Calculated properties

When OsTaLiGe in #216 is calculated with r²SCAN shifted to the HSE06 gap, the absorption coefficient at 589 nm from direct transitions is 0.00 per μm and the theoretical maximum power conversion efficiency of a 0.5 μm thick solar cell from direct absorption is 8.2 %.
When PuIn3Cs4Br12 in #229 is calculated with r²SCAN+U, the PDOS(E_F) of indium 5s orbitals per eV per atom of In is 0.22, the PDOS(E_F) of indium 5p orbitals per eV per atom of In is 0.047, the PDOS(E_F) of plutonium 6d orbitals per eV per atom of Pu is 0.026, the PDOS(E_F) of plutonium 5f orbitals per eV per atom of Pu is 0.18 and the PDOS(E_F) of bromine 4p orbitals per eV per atom of Br is 0.042.
When ErTl in Pm-3m is calculated with r²SCAN, the average QTAIM charge of Er is 1.39 e and the average QTAIM charge of Tl is -1.39 e.
We ran r²SCAN+rVV10 on Hf2Te3 in R-3 and found that its elastic stiffness constant C15 is 6.5 GPa.
When MnK2Br2F2 in #139 is calculated with r²SCAN+U, the distance to the convex hull is 28 meV atom⁻¹ and the density is 3.52 g/cm³.
We ran r²SCAN on Sn6Mg5Ca in #71 and found that its bulk elastic modulus is 49 GPa.
We ran r²SCAN on AgPdMgSr in #160 and found that its average volume per atom is 25 A^3/atom.
When PdEu2Si3 in #191 is calculated with r²SCAN, the nearest-neighbour Si–Si distance is 2.36 angstrom, the minimum Pd–Si interatomic distance is 2.42 angstrom, the minimum Eu–Si interatomic distance is 3.20 angstrom and the minimum Eu–Pd interatomic distance is 3.22 angstrom.
When C24H38N4NiO4P2S4 in #2 is calculated with r²SCAN+rVV10, the electron band mass is 8.50 mₑ.
When Ba2AuZnGe2 in P-6m2 is calculated with r²SCAN, the ρλ figure of merit along the worst transport axis is 354 ×10⁻¹⁶ Ω m².
We ran r²SCAN on BaPt(BO3)2 in R-3 and found that its G is 40.1 GPa, its Young's modulus is 108 GPa, its Poisson's ratio is 0.35, its density is 5.97 g/cm³, its modulus of hydrostatic compression is 115 GPa and its universal elastic anisotropy index is 2.2.
We ran r²SCAN on HfZr5In3 in P63/mcm and found that its minimum Zr–In interatomic distance is 2.91 angstrom, its nearest-neighbour Hf–Hf distance is 3.02 angstrom and its nearest-neighbour Zr–Zr distance is 3.02 angstrom.
We ran r²SCAN on Tl4NpO5 in I4/m and found that its minimum Np–O interatomic distance is 2.03 angstrom and its minimum Tl–O interatomic distance is 2.53 angstrom.
We ran r²SCAN+U on Cs7Np3O6Cl12 in I-43d and found that its saturation magnetisation μ_0M_s is 0.054 T and its spin polarization at E_F is 100 %.
We ran r²SCAN on Co2VTa in #123 and found that its ρλ figure of merit along the worst transport axis is 16.6 ×10⁻¹⁶ Ω m² and its transport spin polarisation is 12 %.
When TcRbCsF6 in #163 is calculated with r²SCAN, the electron effective mass m_n* (density of states) is 21 mₑ, the effective conduction band density of states (300 K) is 2.4e+21 per cm³, the spacing of the two lowest conduction bands in the spin channel of the CBM is 0.00 eV, the energy separation to the opposite-spin conduction band minimum is 1.38 eV, the valence band DOS mass is 21 mₑ and the valence-band effective DOS at room temperature is 2.3e+21 per cm³.